First-principles data

According to PBE0-D3(BJ), the gas-phase reaction Be(OEt)2 → Be(OEt) + OEt has a d(Be-O) to the leaving ligand in the reactant of 1.413 angstrom, a total Wiberg-Mayer bond order to the leaving ligand of 0.44, a relaxed force constant of the bond that breaks of 408 N/m, a Bader charge of the leaving ligand in the reactant of -0.86 e and an unrelaxed electronic dissociation energy of 507 kJ mol⁻¹.